[r2SCAN-L] monoclinic Pb₈S₅Se₃ (Pm, no. 6): calculated width of the largest electronic gap close to E_F = 0.660 eV, calculated ε(lowest unoccupied) − ε(highest occupied) = 0.660 eV